First-principles data

At the r²SCAN+rVV10 level, Im-3m Ta(110) on top of R-3m CaGa2As2(11-20), lattice match 2 shows a shortest nearest-neighbour distance across the interface of 2.55 Å and an interface dipole potential of 1.33 eV.
At the r²SCAN+rVV10 level, R-3m Bi3Se4(0001) on top of P4/nmm BaHBr(001) shows a shortest nearest-neighbour distance across the interface of 3.44 Å and an interface dipole potential of -0.278 eV.
According to r²SCAN+rVV10, Fm-3m Ag(111) on top of Cm ScAl3N4(010) [wurtzite (11-20)] has a shortest nearest-neighbour distance across the interface of 2.25 Å and an interface dipole potential of 0.961 eV.
According to r²SCAN+rVV10, Fm-3m Al(100) on top of P4_2/mnm MgSb2O6(100) has a shortest nearest-neighbour distance across the interface of 1.75 Å and an interface dipole potential of -1.50 eV.
At the r²SCAN+rVV10 level, Pm-3m RuAl(110) on top of Fm-3m Rb2O(111) shows a shortest nearest-neighbour distance across the interface of 3.32 Å and an interface dipole potential of 3.23 eV.
At the r²SCAN+rVV10 level, I4_1/amd Sn(101) on top of Cmcm Pd3S(001) shows a shortest nearest-neighbour distance across the interface of 2.66 Å.
According to r²SCAN+rVV10, Fm-3m Al(100) on top of Pnma CaTiO3(010) has a shortest nearest-neighbour distance across the interface of 1.82 Å and an interface dipole potential of 2.78 eV.
At the r²SCAN+rVV10 level, Im-3m Li(110) on top of Pnma Sr3SiO(100) shows a shortest nearest-neighbour distance across the interface of 2.72 Å and an interface dipole potential of 1.13 eV.
At the r²SCAN+rVV10 level, Fm-3m Pt(100) on top of Imma SiB3(100) shows a shortest nearest-neighbour distance across the interface of 2.11 Å and an interface dipole potential of 0.515 eV.
At the r²SCAN+rVV10 level, P-6m2 NbN(10-10) on P63/mmc AgCoO2(10-10) shows a shortest nearest-neighbour distance across the interface of 2.05 Å and an interface dipole potential of 0.375 eV.
At the r²SCAN+rVV10 level, P4/mmm MnIr(112) on top of Pnma Nd2S3(100) shows a shortest nearest-neighbour distance across the interface of 2.36 Å and an interface dipole potential of -0.591 eV.
According to r²SCAN+rVV10, F-43m GaP(110) on top of Cmc2_1 SrBi2Ta2O9(100), lattice match 2 has a shortest nearest-neighbour distance across the interface of 1.63 Å.
At the r²SCAN+rVV10 level, Pm-3m RuAl(110) on top of Fd-3m MgAl2O4(110) shows a shortest nearest-neighbour distance across the interface of 1.86 Å and an interface dipole potential of 0.827 eV.
According to r²SCAN+rVV10, Fm-3m Au(110) on top of F-43m InP(110) has a shortest nearest-neighbour distance across the interface of 2.34 Å and an interface dipole potential of 0.411 eV.
According to r²SCAN+rVV10, P4/mmm TaRu(110) on top of I4/mcm BaTe2(100), lattice match 2 has a shortest nearest-neighbour distance across the interface of 2.70 Å and an interface dipole potential of 0.671 eV.
At the r²SCAN+rVV10 level, Fm-3m Au(100) on top of Pnma SrZrO3(010) shows a shortest nearest-neighbour distance across the interface of 2.34 Å and an interface dipole potential of 1.32 eV.
At the r²SCAN+rVV10 level, Pm-3m VRh3(100) on Ima2 Ba2In2O5(100) shows a shortest nearest-neighbour distance across the interface of 1.67 Å and an interface dipole potential of 0.790 eV.
At the r²SCAN+rVV10 level, Pnnm Pd2B(110) on top of P6_1 In2Se3(10-10) shows a shortest nearest-neighbour distance across the interface of 2.57 Å and an interface dipole potential of -0.799 eV.
According to r²SCAN+rVV10, Fm-3m NbN(100) on Pmn21 Cu2ZnSiS4(110) has a shortest nearest-neighbour distance across the interface of 2.59 Å and an interface dipole potential of -1.03 eV.
According to r²SCAN+rVV10, Fm-3m Ca(110) on top of Pbcn AlTaO4(010) has a shortest nearest-neighbour distance across the interface of 2.16 Å and an interface dipole potential of -0.413 eV.
At the r²SCAN+rVV10 level, Pm-3m HfIr3(110) on top of Pnma GdScO3(100) shows a shortest nearest-neighbour distance across the interface of 2.02 Å and an interface dipole potential of 0.611 eV.
According to r²SCAN+rVV10, I4/mmm TiGa3(112) on top of Fm-3m PrN(100) has a shortest nearest-neighbour distance across the interface of 1.92 Å and an interface dipole potential of 1.50 eV.
At the r²SCAN+rVV10 level, P-6m2 WC(10-11) on C2/c Y2SiO5(20-1), fit 2 shows a shortest nearest-neighbour distance across the interface of 2.04 Å and an interface dipole potential of 1.23 eV.
At the r²SCAN+rVV10 level, R-3m Sb(01-15) on top of P2_1/c As2Se3(010) shows a shortest nearest-neighbour distance across the interface of 3.14 Å and an interface dipole potential of -0.186 eV.
At the r²SCAN+rVV10 level, I4/mcm Fe2B(101) on top of Fm-3m GeTe(110) shows a shortest nearest-neighbour distance across the interface of 2.14 Å and an interface dipole potential of -0.547 eV.
According to r²SCAN+rVV10, Im-3m Nb(100) on top of R-3m KLaO2(10-14) has a shortest nearest-neighbour distance across the interface of 2.06 Å and an interface dipole potential of 3.03 eV.
According to r²SCAN+rVV10, Fm-3m Au(100) on top of I4/mmm Ba2ZnN2(001) has a shortest nearest-neighbour distance across the interface of 3.58 Å and an interface dipole potential of 3.48 eV.
According to r²SCAN+rVV10, Fm-3m Co2FeSi(110) on top of F-43m SiGe(110) has a shortest nearest-neighbour distance across the interface of 2.25 Å and an interface dipole potential of 0.639 eV.
According to r²SCAN+rVV10, Fm-3m TiN(100) on top of R-3m RbSmO2(0001) has a shortest nearest-neighbour distance across the interface of 3.39 Å and an interface dipole potential of 1.22 eV.
According to r²SCAN+rVV10, I4/mcm V5Si3(110) on top of Fm-3m CaO(100), lattice match 2 has a shortest nearest-neighbour distance across the interface of 2.03 Å and an interface dipole potential of 3.18 eV.
At the r²SCAN+rVV10 level, P6_3/mmc RhTe(10-10) on top of Fd-3m ZnGa2O4(110) shows a shortest nearest-neighbour distance across the interface of 2.04 Å and an interface dipole potential of -0.899 eV.
According to r²SCAN+rVV10, P4_32_12 Y2Ge2O7(001) on top of I-42d SiO2(001) has a shortest nearest-neighbour distance across the interface of 1.59 Å.